collision-limit rate theory on ωB97M-V//ωB97X-D3(BJ) predicts that the gas-phase formation of Nb(HCOO)Cl4 and HCl from NbCl5 and HCOOH by protonolysis (remark: this method missed its lab check on rates; no saddle was found, and the real rate may be far lower; a second search found a slower path, over a saddle) has a log10 of an upper bound on the high-pressure-limit rate coefficient in cm³ molecule⁻¹ s⁻¹ at 100 °C of -9.5, a log10 of an upper bound on the high-pressure-limit rate coefficient in cm³ molecule⁻¹ s⁻¹ at 200 °C of -9.4, a log10 of an upper bound on the high-pressure-limit rate coefficient in cm³ molecule⁻¹ s⁻¹ at 300 °C of -9.4 and a log10 of an upper bound on the high-pressure-limit rate coefficient in cm³ molecule⁻¹ s⁻¹ at 400 °C of -9.5.
collision-limit rate theory on PBE0-D3(BJ)//ωB97X-D3(BJ) predicts that the gas-phase protolysis Co(tmeda)Cl2 + N2H4 → Co(NH2NH)(tmeda)Cl + HCl (tmeda: tetramethylethylenediamine) (remark: the same calculation in ωB97M-V missed its lab check on rates; no saddle was found, and the real rate may be far lower) has a log10 of an upper bound on the high-pressure-limit rate coefficient in cm³ molecule⁻¹ s⁻¹ at 100 °C of -27.8, a log10 of an upper bound on the high-pressure-limit rate coefficient in cm³ molecule⁻¹ s⁻¹ at 200 °C of -24.0, a log10 of an upper bound on the high-pressure-limit rate coefficient in cm³ molecule⁻¹ s⁻¹ at 300 °C of -21.5 and a log10 of an upper bound on the high-pressure-limit rate coefficient in cm³ molecule⁻¹ s⁻¹ at 400 °C of -19.7.
collision-limit rate theory on PBE0-D3(BJ)//ωB97X-D3(BJ) predicts that the gas-phase protolysis CuCl + N2H4 → Cu(NH2NH) + HCl (remark: the same calculation in ωB97M-V missed its lab check on rates; no saddle was found, and the real rate may be far lower; the pair may be trapped as a complex) has a log10 of an upper bound on the high-pressure-limit rate coefficient in cm³ molecule⁻¹ s⁻¹ at 100 °C of -28.6, a log10 of an upper bound on the high-pressure-limit rate coefficient in cm³ molecule⁻¹ s⁻¹ at 200 °C of -24.4, a log10 of an upper bound on the high-pressure-limit rate coefficient in cm³ molecule⁻¹ s⁻¹ at 300 °C of -21.7 and a log10 of an upper bound on the high-pressure-limit rate coefficient in cm³ molecule⁻¹ s⁻¹ at 400 °C of -19.7.
collision-limit rate theory on r²SCAN-D4//ωB97X-D3(BJ) predicts that the gas-phase ligand exchange CuI + SiH3N(CH3)2 → Cu(N(CH3)2) + SiH3I (remark: not checked against measurements; no saddle was found, and the real rate may be far lower; the pair may be trapped as a complex) has a log10 of an upper bound on the high-pressure-limit rate coefficient in cm³ molecule⁻¹ s⁻¹ at 100 °C of -28.9, a log10 of an upper bound on the high-pressure-limit rate coefficient in cm³ molecule⁻¹ s⁻¹ at 200 °C of -24.7, a log10 of an upper bound on the high-pressure-limit rate coefficient in cm³ molecule⁻¹ s⁻¹ at 300 °C of -21.9 and a log10 of an upper bound on the high-pressure-limit rate coefficient in cm³ molecule⁻¹ s⁻¹ at 400 °C of -20.0.
collision-limit rate theory on PW6B95-D3(BJ)//ωB97X-D3(BJ) gives the gas-phase insertion reaction of SiCl2 with ScCl3 giving Sc(SiCl3)Cl2 (remark: the same calculation in ωB97M-V missed its lab check on rates; no saddle was found, and the real rate may be far lower; may be far slower at low pressure) a log10 of an upper bound on the high-pressure-limit rate coefficient in cm³ molecule⁻¹ s⁻¹ at 100 °C of -9.5, a log10 of an upper bound on the high-pressure-limit rate coefficient in cm³ molecule⁻¹ s⁻¹ at 200 °C of -9.5, a log10 of an upper bound on the high-pressure-limit rate coefficient in cm³ molecule⁻¹ s⁻¹ at 300 °C of -9.5 and a log10 of an upper bound on the high-pressure-limit rate coefficient in cm³ molecule⁻¹ s⁻¹ at 400 °C of -9.4.
collision theory for hard spheres 5 Å across gives the gas-phase insertion reaction of SiF2 with WCl5 giving W(SiClF2)Cl4 (remark: not checked against measurements; no saddle was found, and the real rate may be far lower; may be far slower at low pressure) a log10 of an upper bound on the high-pressure-limit rate coefficient in cm³ molecule⁻¹ s⁻¹ at 100 °C of -9.5, a log10 of an upper bound on the high-pressure-limit rate coefficient in cm³ molecule⁻¹ s⁻¹ at 200 °C of -9.5, a log10 of an upper bound on the high-pressure-limit rate coefficient in cm³ molecule⁻¹ s⁻¹ at 300 °C of -9.4 and a log10 of an upper bound on the high-pressure-limit rate coefficient in cm³ molecule⁻¹ s⁻¹ at 400 °C of -9.4.
collision-limit rate theory on PW6B95-D3(BJ)//ωB97X-D3(BJ) predicts that the vapor-phase conversion of Ni(CO)3 into NiH(SiHCl2)(CO)3 via SiH2Cl2 oxidative addition (remark: the same calculation in ωB97M-V missed its lab check on rates; no saddle was found, and the real rate may be far lower; may be far slower at low pressure; the bond is only partly broken in the product) has a log10 of an upper bound on the high-pressure-limit rate coefficient in cm³ molecule⁻¹ s⁻¹ at 100 °C of -12.2, a log10 of an upper bound on the high-pressure-limit rate coefficient in cm³ molecule⁻¹ s⁻¹ at 200 °C of -12.6, a log10 of an upper bound on the high-pressure-limit rate coefficient in cm³ molecule⁻¹ s⁻¹ at 300 °C of -12.8 and a log10 of an upper bound on the high-pressure-limit rate coefficient in cm³ molecule⁻¹ s⁻¹ at 400 °C of -13.0.
collision theory for hard spheres 5 Å across gives the gas-phase insertion reaction of SiH2 with ScBr3 giving Sc(SiH2Br)Br2 (remark: not checked against measurements; no saddle was found, and the real rate may be far lower; may be far slower at low pressure) a log10 of an upper bound on the high-pressure-limit rate coefficient in cm³ molecule⁻¹ s⁻¹ at 100 °C of -9.4, a log10 of an upper bound on the high-pressure-limit rate coefficient in cm³ molecule⁻¹ s⁻¹ at 200 °C of -9.3, a log10 of an upper bound on the high-pressure-limit rate coefficient in cm³ molecule⁻¹ s⁻¹ at 300 °C of -9.3 and a log10 of an upper bound on the high-pressure-limit rate coefficient in cm³ molecule⁻¹ s⁻¹ at 400 °C of -9.2.
collision-limit rate theory on PBE0-D3(BJ)//ωB97X-D3(BJ) gives the gas-phase ligand exchange NbBr5 + AlCl3 → NbBr4Cl + AlBrCl2 (remark: not checked against measurements; no saddle was found, and the real rate may be far lower) a log10 of an upper bound on the high-pressure-limit rate coefficient in cm³ molecule⁻¹ s⁻¹ at 100 °C of -9.8, a log10 of an upper bound on the high-pressure-limit rate coefficient in cm³ molecule⁻¹ s⁻¹ at 200 °C of -9.7, a log10 of an upper bound on the high-pressure-limit rate coefficient in cm³ molecule⁻¹ s⁻¹ at 300 °C of -9.7 and a log10 of an upper bound on the high-pressure-limit rate coefficient in cm³ molecule⁻¹ s⁻¹ at 400 °C of -9.6.
collision theory for hard spheres 5 Å across gives the gas-phase ligand-exchange reaction InCl3 + Al(CH3)3 → In(CH3)Cl2 + Al(CH3)2Cl (remark: not checked against measurements; no saddle was found, and the real rate may be far lower) a log10 of an upper bound on the high-pressure-limit rate coefficient in cm³ molecule⁻¹ s⁻¹ at 100 °C of -9.5, a log10 of an upper bound on the high-pressure-limit rate coefficient in cm³ molecule⁻¹ s⁻¹ at 200 °C of -9.5, a log10 of an upper bound on the high-pressure-limit rate coefficient in cm³ molecule⁻¹ s⁻¹ at 300 °C of -9.4 and a log10 of an upper bound on the high-pressure-limit rate coefficient in cm³ molecule⁻¹ s⁻¹ at 400 °C of -9.4.
collision theory for hard spheres 5 Å across gives SiH4 + OH → SiH3 + H2O (abstraction, gas phase) (remark: not checked against measurements; no saddle was found, and the real rate may be far lower) a log10 of an upper bound on the high-pressure-limit rate coefficient in cm³ molecule⁻¹ s⁻¹ at 100 °C of -9.2, a log10 of an upper bound on the high-pressure-limit rate coefficient in cm³ molecule⁻¹ s⁻¹ at 200 °C of -9.1, a log10 of an upper bound on the high-pressure-limit rate coefficient in cm³ molecule⁻¹ s⁻¹ at 300 °C of -9.1 and a log10 of an upper bound on the high-pressure-limit rate coefficient in cm³ molecule⁻¹ s⁻¹ at 400 °C of -9.1.
collision-limit rate theory on PBE0-D3(BJ)//ωB97X-D3(BJ) predicts that the gas-phase formation of Zn(NH2NH)Cl and HCl from ZnCl2 and N2H4 by protonolysis (remark: the same calculation in ωB97M-V missed its lab check on rates; no saddle was found, and the real rate may be far lower) has a log10 of an upper bound on the high-pressure-limit rate coefficient in cm³ molecule⁻¹ s⁻¹ at 100 °C of -24.2, a log10 of an upper bound on the high-pressure-limit rate coefficient in cm³ molecule⁻¹ s⁻¹ at 200 °C of -20.9, a log10 of an upper bound on the high-pressure-limit rate coefficient in cm³ molecule⁻¹ s⁻¹ at 300 °C of -18.6 and a log10 of an upper bound on the high-pressure-limit rate coefficient in cm³ molecule⁻¹ s⁻¹ at 400 °C of -17.1.
collision-limit rate theory on CCSD(T)//ωB97X-D3(BJ) predicts that the gas-phase formation of Cu(OOH) and HCl from CuCl and H2O2 by protonolysis (remark: the same calculation in ωB97M-V missed its lab check on rates; no saddle was found, and the real rate may be far lower) has a log10 of an upper bound on the high-pressure-limit rate coefficient in cm³ molecule⁻¹ s⁻¹ at 100 °C of -24.8, a log10 of an upper bound on the high-pressure-limit rate coefficient in cm³ molecule⁻¹ s⁻¹ at 200 °C of -21.4, a log10 of an upper bound on the high-pressure-limit rate coefficient in cm³ molecule⁻¹ s⁻¹ at 300 °C of -19.2 and a log10 of an upper bound on the high-pressure-limit rate coefficient in cm³ molecule⁻¹ s⁻¹ at 400 °C of -17.6.
collision theory for hard spheres 5 Å across gives the gas-phase insertion reaction of SiH2 with Al(CH3)3 giving Al(SiH2CH3)(CH3)2 (remark: not checked against measurements; no saddle was found, and the real rate may be far lower; may be far slower at low pressure) a log10 of an upper bound on the high-pressure-limit rate coefficient in cm³ molecule⁻¹ s⁻¹ at 100 °C of -9.3, a log10 of an upper bound on the high-pressure-limit rate coefficient in cm³ molecule⁻¹ s⁻¹ at 200 °C of -9.3, a log10 of an upper bound on the high-pressure-limit rate coefficient in cm³ molecule⁻¹ s⁻¹ at 300 °C of -9.2 and a log10 of an upper bound on the high-pressure-limit rate coefficient in cm³ molecule⁻¹ s⁻¹ at 400 °C of -9.2.
collision-limit rate theory on ωB97M-V//ωB97X-D3(BJ) gives the gas-phase ligand-exchange reaction Ta(CH3)3Cl2 + AlH3 → TaH(CH3)3Cl + AlH2Cl (remark: not checked against measurements; no saddle was found, and the real rate may be far lower) a log10 of an upper bound on the high-pressure-limit rate coefficient in cm³ molecule⁻¹ s⁻¹ at 100 °C of -10.6, a log10 of an upper bound on the high-pressure-limit rate coefficient in cm³ molecule⁻¹ s⁻¹ at 200 °C of -10.0, a log10 of an upper bound on the high-pressure-limit rate coefficient in cm³ molecule⁻¹ s⁻¹ at 300 °C of -9.7 and a log10 of an upper bound on the high-pressure-limit rate coefficient in cm³ molecule⁻¹ s⁻¹ at 400 °C of -9.5.
collision-limit rate theory on PW6B95-D3(BJ)//ωB97X-D3(BJ) gives the gas-phase ligand-exchange reaction Nb(CH3)3Cl2 + BH3 → NbH(CH3)3Cl + BH2Cl (remark: not checked against measurements; no saddle was found, and the real rate may be far lower; the pair may be trapped as a complex) a log10 of an upper bound on the high-pressure-limit rate coefficient in cm³ molecule⁻¹ s⁻¹ at 100 °C of -17.6, a log10 of an upper bound on the high-pressure-limit rate coefficient in cm³ molecule⁻¹ s⁻¹ at 200 °C of -15.4, a log10 of an upper bound on the high-pressure-limit rate coefficient in cm³ molecule⁻¹ s⁻¹ at 300 °C of -14.0 and a log10 of an upper bound on the high-pressure-limit rate coefficient in cm³ molecule⁻¹ s⁻¹ at 400 °C of -13.0.
collision-limit rate theory on ωB97M-V//ωB97X-D3(BJ) predicts that the gas-phase ligand-exchange reaction NbI5 + AlCl3 → NbClI4 + AlCl2I (remark: not checked against measurements; no saddle was found, and the real rate may be far lower) has a log10 of an upper bound on the high-pressure-limit rate coefficient in cm³ molecule⁻¹ s⁻¹ at 100 °C of -9.7, a log10 of an upper bound on the high-pressure-limit rate coefficient in cm³ molecule⁻¹ s⁻¹ at 200 °C of -9.7, a log10 of an upper bound on the high-pressure-limit rate coefficient in cm³ molecule⁻¹ s⁻¹ at 300 °C of -9.6 and a log10 of an upper bound on the high-pressure-limit rate coefficient in cm³ molecule⁻¹ s⁻¹ at 400 °C of -9.6.
collision theory for hard spheres 5 Å across gives the gas-phase reaction WCl5 + Si(O)(OSiH3)2 → W(OSiCl(OSiH3)2)Cl4 (second reactant: a molecular model of a silanone, which is an Si=O; surface modeled: silica) (remark: not checked against measurements; no saddle was found, and the real rate may be far lower) a log10 of an upper bound on the high-pressure-limit rate coefficient in cm³ molecule⁻¹ s⁻¹ at 100 °C of -9.7, a log10 of an upper bound on the high-pressure-limit rate coefficient in cm³ molecule⁻¹ s⁻¹ at 200 °C of -9.6, a log10 of an upper bound on the high-pressure-limit rate coefficient in cm³ molecule⁻¹ s⁻¹ at 300 °C of -9.6 and a log10 of an upper bound on the high-pressure-limit rate coefficient in cm³ molecule⁻¹ s⁻¹ at 400 °C of -9.5.
collision-limit rate theory on r²SCAN-D4//ωB97X-D3(BJ) predicts that the gas-phase ligand-exchange reaction ScCl3 + Si2H6 → ScHCl2 + SiH3SiH2Cl (remark: not checked against measurements; no saddle was found, and the real rate may be far lower) has a log10 of an upper bound on the high-pressure-limit rate coefficient in cm³ molecule⁻¹ s⁻¹ at 100 °C of -28.2, a log10 of an upper bound on the high-pressure-limit rate coefficient in cm³ molecule⁻¹ s⁻¹ at 200 °C of -23.8, a log10 of an upper bound on the high-pressure-limit rate coefficient in cm³ molecule⁻¹ s⁻¹ at 300 °C of -21.0 and a log10 of an upper bound on the high-pressure-limit rate coefficient in cm³ molecule⁻¹ s⁻¹ at 400 °C of -19.0.
collision-limit rate theory on ωB97M-V//ωB97X-D3(BJ) (ωB97X-V for some structures) predicts that the gas-phase formation of Mo(HCOO)Cl4 and HCl from MoCl5 and HCOOH by protonolysis (remark: this method missed its lab check on rates; no saddle was found, and the real rate may be far lower) has a log10 of an upper bound on the high-pressure-limit rate coefficient in cm³ molecule⁻¹ s⁻¹ at 100 °C of -9.5, a log10 of an upper bound on the high-pressure-limit rate coefficient in cm³ molecule⁻¹ s⁻¹ at 200 °C of -9.6, a log10 of an upper bound on the high-pressure-limit rate coefficient in cm³ molecule⁻¹ s⁻¹ at 300 °C of -9.7 and a log10 of an upper bound on the high-pressure-limit rate coefficient in cm³ molecule⁻¹ s⁻¹ at 400 °C of -9.7.
collision theory for hard spheres 5 Å across gives the gas-phase oxidative addition RhCp(CO) + SiH2Cl2 → Rh(SiH2Cl)CpCl(CO) (remark: not checked against measurements; no saddle was found, and the real rate may be far lower; may be far slower at low pressure) a log10 of an upper bound on the high-pressure-limit rate coefficient in cm³ molecule⁻¹ s⁻¹ at 100 °C of -9.6, a log10 of an upper bound on the high-pressure-limit rate coefficient in cm³ molecule⁻¹ s⁻¹ at 200 °C of -9.5, a log10 of an upper bound on the high-pressure-limit rate coefficient in cm³ molecule⁻¹ s⁻¹ at 300 °C of -9.5 and a log10 of an upper bound on the high-pressure-limit rate coefficient in cm³ molecule⁻¹ s⁻¹ at 400 °C of -9.4.
collision-limit rate theory on r²SCAN-D4//ωB97X-D3(BJ) gives the Ni(tmeda)Cl2 + AlH(CH3)2 → NiH(tmeda)Cl + Al(CH3)2Cl ligand-transfer reaction in the gas phase (tmeda: tetramethylethylenediamine) (remark: not checked against measurements; no saddle was found, and the real rate may be far lower; a ground state's spin is unsure) a log10 of an upper bound on the high-pressure-limit rate coefficient in cm³ molecule⁻¹ s⁻¹ at 100 °C of -9.5, a log10 of an upper bound on the high-pressure-limit rate coefficient in cm³ molecule⁻¹ s⁻¹ at 200 °C of -9.5, a log10 of an upper bound on the high-pressure-limit rate coefficient in cm³ molecule⁻¹ s⁻¹ at 300 °C of -9.4 and a log10 of an upper bound on the high-pressure-limit rate coefficient in cm³ molecule⁻¹ s⁻¹ at 400 °C of -9.4.
collision-limit rate theory on r²SCAN-D4//ωB97X-D3(BJ) gives the gas-phase protolysis CuCl + HN(CH3)2 → Cu(N(CH3)2) + HCl (remark: the same calculation in ωB97M-V missed its lab check on rates; no saddle was found, and the real rate may be far lower; the pair may be trapped as a complex) a log10 of an upper bound on the high-pressure-limit rate coefficient in cm³ molecule⁻¹ s⁻¹ at 100 °C of -27.6, a log10 of an upper bound on the high-pressure-limit rate coefficient in cm³ molecule⁻¹ s⁻¹ at 200 °C of -23.8, a log10 of an upper bound on the high-pressure-limit rate coefficient in cm³ molecule⁻¹ s⁻¹ at 300 °C of -21.2 and a log10 of an upper bound on the high-pressure-limit rate coefficient in cm³ molecule⁻¹ s⁻¹ at 400 °C of -19.4.
collision-limit rate theory on CCSD(T)//ωB97X-D3(BJ) predicts that the bimolecular gas-phase abstraction step Br + SiH3CH3 → SiH2CH3 + HBr (remark: this method's rates of abstraction were about tenfold off measurements; no saddle was found, and the real rate may be far lower) has a log10 of an upper bound on the high-pressure-limit rate coefficient in cm³ molecule⁻¹ s⁻¹ at 100 °C of -10.7, a log10 of an upper bound on the high-pressure-limit rate coefficient in cm³ molecule⁻¹ s⁻¹ at 200 °C of -10.0, a log10 of an upper bound on the high-pressure-limit rate coefficient in cm³ molecule⁻¹ s⁻¹ at 300 °C of -9.7 and a log10 of an upper bound on the high-pressure-limit rate coefficient in cm³ molecule⁻¹ s⁻¹ at 400 °C of -9.5.